Formula; Space group; Case; Theory; Remark; ZPE-uncorrected E_bind(F_i–vacancy) with attraction taken as positive [eV]; F–vacancy binding energy (relative to interstitial F, positive for attraction, with r2SCAN ZPE correction) [eV]
pentatitanium trisilicide (Ti5Si3); P6_3/mcm; F bound to the Ti vacancy, lowest in energy of the symmetry-distinct Ti sites, F–Ti coordination number 5; r2SCAN+rVV10 on rescaled r2SCAN geometries; "not checked against measurements; includes the vacancy's move to another kind of site; a site further from the vacancy may bind it more"; -0.14; -0.15